Cu2CdGeTe3S (Cm), Sb dopant on a Ge site (Sb_Ge) / r²SCAN+rVV10 with HSE06 band edges / unpaired electrons (charge +1) 0.00 / unpaired electrons (charge 0) 1
gallium niobium oxide (GaNbO4) (C2/m), neutral O-site vacancy (V_O), 4i site at (0.14, 0, 0.02), O-rich conditions / r2SCAN meta-GGA / formation energy 5.37 eV
witherite (BaCO3) (Pnma), Y dopant on a Ba site (Y_Ba) / DD-RSH-CAM / transition level above valence band (+1/-1) 6.84 eV / transition level below conduction band (+1/-1) 2.26 eV
gold gallium sulfide (AuGaS2) (Cc), Ga self-interstitial (Ga_i) / r²SCAN with HSE06 band edges / zero phonon line (electron capture at charge 0) 1.11 eV / relaxation energy (electron capture at charge 0) 1.36 eV